HSE06-D3(BJ)//r2SCAN+rVV10 gives the etch step (*Si)(*SiF)2SiF + Cl(g) → (*Si)(*SiF)SiClF + *SiF• (Cl• breaking the Si-Si chain bond) on Si(110), with one F on each top Si atom (1.25 nm² cell) (remark: not checked against measurements; other bonds change too; without the halogen atom's spin-orbit coupling) an energy change on forming the product from the separated reactants of -1.10 eV.
optB88-vdW//rev-vdW-DF2 predicts that MeCpH(ads) on Rh(100) (MeCpH: 1-methylcyclopentadiene) (remark: the same calculation in rev-vdW-DF2 missed its lab check) has a surface binding energy of the adsorbate, Eb (negative if bound) of -2.55 eV and a formation energy relative to CH4(g) and H2(g) of 3.89 eV.
r2SCAN with HSE06 band edges gives nickel at the silicon position in Si2CN4 (silicon carbodiimide nitride) (Aea2, orthorhombic) (at chemical potentials of 0 eV (Ni) and -2.98 eV (Si) with respect to the elemental reference phases) (remark: the host itself is unstable; the chemical potentials are unsure; an unsure finite-size correction; not checked against measurements) an E_form at the VBM (q = -3) of 13.63 eV and an E_form at the VBM (q = -4) of 19.56 eV.
DFT (PBEsol) predicts that the band of the O-H stretch of hydrogen-bonded OH bonded to Si (the 3rd highest in wavenumber of 3 such; one mode per cell) at the reacting site after the step O-H* + SiMe3(OEt) → O-SiMe2(OEt)* + CH4 on a-SiO2 with 4.1 surface OH sites per nm² (simulation cell of 1.5 nm²) (remark: such values missed their lab check in r2SCAN+rVV10; one small patch, and a learned potential made the glass; the product may have lower forms) has a vibrational frequency in the harmonic approximation of 2847 cm⁻¹.
DD-RSH-CAM predicts that iron at the lanthanum position in hexagonal lanthanum(III) oxide (P-3m1, trigonal) (remark: less sure for a partly filled d or f shell; r2SCAN misplaces the host's 4f levels; the host's gap may be too wide; this method missed its lab check) has an E(2-/-) - E_VBM of 5.53 eV, an E_CBM - E(2-/-) of 0.70 eV, an E(3-/2-) - E_VBM of 5.78 eV and an E_CBM - E(3-/2-) of 0.45 eV.
binary-encounter-Bethe (BEB) theory on G0W0 levels//ωB97X-D3(BJ) gives gaseous Ti(OMe)4(SMe2) (name: (dimethyl sulfide)tetramethoxotitanium) (remark: not checked against measurements) a maximum total EI cross section of 34.8 Å² and an E(σ_max) for electron-impact ionization of 77 eV.
r2SCAN ΔSCF on r2SCAN+rVV10 geometries predicts that a C atom (in C2H6Al; bonded to 3 H and Al, and to Hf of the surface) of the adsorbed product of the step O-H* + AlMe3 → O-AlMe2* + CH4 on hydroxylated monoclinic HfO2(-111), with 2.3 terminal OH and 2.3 bridging OH per nm² (coverage 0.76 per nm²) (remark: not checked against measurements; the product may have lower forms) has a C 1s binding energy shift relative to C bonded to 3 H and Al in gas-phase trimethylaluminum of -0.79 eV, an initial-state contribution to the C 1s core-level shift relative to C bonded to 3 H and Al in gas-phase AlMe3 of 0.51 eV and a final-state effect on the carbon 1s binding-energy shift relative to carbon bonded to 3 H and Al in gas-phase TMA of -1.30 eV.
r2SCAN+rVV10 predicts that an adatom of Zr on free-standing monolayer ZrNCl (β) (remark: depends on the cell's size; the same atoms are lower as another defect; not checked against measurements) has a binding energy of the free neutral atom to the sheet (positive if bound) of 3.06 eV.
HSE06-D3(BJ)//r2SCAN+rVV10 gives the ligand transfer F* + GeCl4 → Cl* + GeFCl3, which hands Cl to a top Zn atom (originally bonded to 5 F) on ZnF2 (110) (cell area 1.65 nm²) (remark: not checked against measurements) an energy of the deepest well located, relative to the separated reactants of -1.09 eV and a reaction energy from the most stable bound state found to the separated products of 0.89 eV.
hybrid DFT (HSE06) gives a vacancy–sulfur defect pair (V_N–S_N) in wurtzite gallium(III) nitride (P63mc, hexagonal) (spin magnetic moments of 1 and 0 μB in charge states +1 and 0, respectively) (remark: such energies were too low in their lab check) an optical ionization energy (vertical) for electron detrapping from charge 0 of 1.41 eV, a vertical PL energy, valence band hole captured by the defect at q = 0 of 1.80 eV and a vertical hole photoionization energy of the defect in charge state +1 of 3.21 eV.
PBEsol on HSE06 geometries predicts that an O vacancy (charge +2; 5.4 Å into the amorphous SiO2 from the interface; nearest its centre are Si at 2.0 Å, O at 2.0 Å and O at 2.4 Å) in a stack of SiO2 on 4H-SiC(1-100) (remark: atoms' shifts narrowly missed their lab check; one small model of the interface) has a defect-induced initial-state O 1s CLS of a single atom at 3.3 Å from the centre of the defect of 1.47 eV, a defect-induced initial-state O 1s CLS of a single atom at 3.7 Å from the centre of the defect of 0.89 eV, a defect-induced chemical shift of the silicon 2p binding energy (initial state, one atom, lower-valued of 2 environments at 3.8 Å from the defect centre) of 0.98 eV and a defect-induced Si 2p core-level binding energy shift (initial-state approximation, single atom at 3.8 Å from the defect centre, higher-valued of 2 groups there) of 1.43 eV.
HISS gives interstitial Si near the interface of HfO2/SiO2 on Si(001) (1.7 Å into the amorphous SiO2 from interface 2, the first interface of SiO2 with HfO2, bonded to 2 O at charge +2, bonded to 3 O + 1 Si at charge 0) (remark: one site in one model; includes a wider rearrangement of the stack; not converged with the cell's size; the same calculation in HSE06 missed its lab check) a (+2/+1) charge transition level above the Si VBM of 1.36 eV.
hybrid DFT (HSE06) predicts that a vacancy–boron defect pair (V_Ge–B_Ge) in alpha-germanium (spin magnetic moments of 1 and 0 μB in charge states 0 and -1, respectively) (remark: the spin is unsure; the pair isn't bound at some charges; other motions may carry the capture; such barriers missed their lab check, and real ones can be far lower) has a Marcus barrier height for electron trapping at the defect with charge 0 of 0.58 eV.
ωB97M-V//r2SCAN+rVV10 gives the reaction Al* + F* + HI(g) → AlI* + HF(g) at a top Al atom (originally bonded to 6 F) on α-AlF3(01-12) at its sixfold site (1.92 nm² cell) (remark: not checked against measurements) a reaction energy of the ligand's uptake of 0.45 eV.
hybrid DFT (HSE06) predicts that C on O's site next to N on O's site in HfZrO4 (Pc) (polar orthorhombic phase, Hf and Zr in alternate (001) planes, charge 0, spin 1/2, on the O site with 2 Hf and 2 Zr at a mean 2.19 Å and the O site with 2 Hf and 2 Zr at a mean 2.19 Å, about C1 symmetry, nucleus: Hf with 6 O at 2.03 to 2.39 Å and 1 C at 2.60 Å, 2.6 Å from the atom with the most spin) (remark: the isotropic part lacks core polarization) has a principal component of A(¹⁷⁷Hf) with the smallest absolute value of 26.8 MHz, an intermediate-magnitude principal value of the ¹⁷⁷Hf hyperfine tensor of 28.2 MHz and a ¹⁷⁷Hf A-tensor eigenvalue of largest magnitude of 46.1 MHz.
TASK on r2SCAN geometries predicts that InGaZnO4 (space group R3m) doped with 1.4×10²¹ cm⁻³ La on 11.1% of the Ga sites (ordered uncharged dopants in a crystal with separate gallium and zinc layers, r2SCAN-optimized lattice of the undoped material, spin-orbit effects ignored) (remark: not checked against measurements) has a doping-induced valence band edge shift (aligned at the host cores) of 0.026 eV, a retained spectral weight at the valence band maximum (VBM) of 93 %, a La character of the VBM of 0.1 %, a CBM shift upon doping, with host-core alignment of 0.152 eV, a Bloch spectral weight of the CB edge of 90 % and a La character of the CBM of 1.1 %.
B3LYP-D4/C-PCM predicts that the Si–Si cleavage step in silicon wet etching by aqueous OH⁻ with N(CH3)4⁺ (cluster model SiH(SiH3)F-SiH3) (with 3 extra water molecules treated explicitly, 1 mol L⁻¹ preassembled etchant, via an associative pathway) (remark: this method missed its lab check) has a Gibbs free energy at 25 °C of the upper point relative to the lower point (points taken from the ωB97M-V barrier) of 38.5 kJ/mol.
r2SCAN+rVV10 gives the reaction O-H* + SiH3(NiPr2) → O-SiH3* + HNiPr2 (first ligand exchange) on amorphous Al2O3 with an areal OH density of 7.2 groups/nm² (surface supercell of 1.11 nm²) (remark: one patch of a glass that a learned potential made) a r(Si-O), bond formed, in the product geometry of 1.66 angstrom.
r2SCAN+rVV10 predicts that a Br atom (in Br3Sn; bonded to Sn, and to Zn of the surface; one of 2 alike) of the adsorbed product of the step O-H* + SnBr4 → O-SnBr3* + HBr on hydroxylated (0001) surface of wurtzite ZnO with 5.6 bridging OH groups per nm² (coverage 0.92 × 10¹⁴ cm⁻²) (remark: the slab has an unscreened polarization field; the product may have lower forms) has an interatomic distance between bonded Br and Sn atoms of 2.80 angstrom, a r(Br_ads–Zn_surf) of 2.64 angstrom and a perpendicular height above the outermost heavy atom of the adsorbate-free substrate of 1.3 angstrom.
ωB97M-V/SMD//B3LYP-D4 with 12 explicit outer waters gives aqueous [VO(H2PO4)(H2O)4]⁺ (octahedral, doublet, ligand bound by 1 phosphoryl O, protonated at phosphoryl O ×2; ligand, in any protonation state: phosphate) a sum of IAO charges on the outer-shell water molecules of 0.59 e.
ωB97M-V/SMD//B3LYP-D4 predicts that the aqueous cleavage of the Si-N bond of Si(SiH3)3-NHSiH3 (a cluster model of silicon-rich nitride) by H3PO4 (3 further explicit waters, etchant at 1 mol/L, direct path with no adduct) (remark: this method missed its lab check; rough, as its top isn't a saddle; ωB97M-V's Si-N barriers are far below those from measured etch rates) has an effective activation Gibbs energy at 25 °C (maximum rise above the lowest preceding minimum, reactants included) of 56.5 kJ/mol, a log10 of the Eyring rate constant per bond (s⁻¹) at 25 °C and 1 M etchant of 2.9 and a base-10 logarithm of the second-order rate constant per bond in L/(mol·s) from the Eyring equation at 25 °C and infinite dilution of 2.9.
r2SCAN with HSE06 band edges gives an interstitial molybdenum atom in ordered inverse spinel zinc orthostannate (P4122, tetragonal) (chemical potentials referenced to the elemental phases) (remark: a lower state may be missing; the guest may have taken a host atom's site; an unsure finite-size correction; not checked against measurements) a formation energy ΔEf with the Fermi level at the center of the bandgap of -0.91 eV and an equilibrium charge state for a mid-gap Fermi level of 4 e.
r2SCAN+rVV10 predicts that a C atom (in C6H17HfN2O; bonded to 3 H and N; one of 2 alike) of the adsorbed product of the step O-Hf(NEtMe)3* + H2O → O-Hf(NEtMe)2(OH)* + HNEtMe (earlier: Hf(NEtMe)4 binds at O-H and loses NEtMe as HNEtMe) on hydroxylated m-ZrO2(-111) slab with 4.5 bridge-bonded OH per nm² of surface (coverage 0.75 × 10¹⁴ cm⁻²) (remark: the product may have lower forms) has a shortest C–H bond length of 1.09 angstrom, a d_max(C–H) of 1.10 angstrom, an interatomic distance between bonded C and N atoms of 1.45 angstrom and a perpendicular height above the outermost heavy atom of the adsorbate-free substrate of 4.1 angstrom.
rev-vdW-DF2 gives the reaction Ru(CH2CHCHCH2)(PhEt)* → Ru(CH2CHCHCH)(PhEt)* + H* on Ru(10-11) (PhEt: ethylbenzene) an absolute value of the transition-state imaginary frequency, frozen slab of 827 cm⁻¹.